4H-SiC [P63mc], Ir on Si's site, 4H polytype, charge 0, spin 1/2, on the hexagonal site of Si, about Cs symmetry, nucleus: Si with 4 C at 1.88 to 1.89 Å, 3.11 Å from the atom with the most spin by DFT-HSE06 (remark: the isotropic part lacks core polarization) -> isotropic ²⁹Si hyperfine coupling a -28.5 MHz, axial ²⁹Si hyperfine coupling b (A∥ = a + 2b) -1.50 MHz
Si, nitrogen–sulfur defect pair (NSi–SSi), charge 0, spin 1/2, about C3v symmetry, nucleus: Si with 4 Si at 2.35 to 2.36 Å, 3.84 Å from the atom with the most spin, mean of 3 alike by PBEsol on HSE06 geometries (remark: the cell is far too small for this state; sensitive to the k-mesh; the isotropic part lacks core polarization) -> isotropic ²⁹Si hyperfine coupling a -11.6 MHz, axial ²⁹Si hyperfine coupling b (A∥ = a + 2b) -0.35 MHz
beta-Si3N4, substitutional selenium on the nitrogen site (SeN), charge -2, spin 1/2, on the N site with 3 Si at a mean 1.74 Å, about C1 symmetry, nucleus: Si with 4 N at 1.71 to 1.74 Å, 3.02 Å from the atom with the most spin by DD-PBE0 on HSE06 geometries (remark: this charge is never the stable one; the isotropic part lacks core polarization) -> isotropic ²⁹Si hyperfine coupling a -60.1 MHz, axial ²⁹Si hyperfine coupling b (A∥ = a + 2b) -3.14 MHz
α-quartz SiO2 [P3221], Hf on Si's site next to N on O's site, charge +2, spin 1/2, about C1 symmetry, nucleus: Si with 4 O at 1.58 to 1.74 Å, 2.74 Å from the atom with the most spin by r2SCAN on HSE06 geometries (remark: the isotropic part lacks core polarization) -> isotropic ²⁹Si hyperfine coupling a 7.09 MHz, axial ²⁹Si hyperfine coupling b (A∥ = a + 2b) -1.05 MHz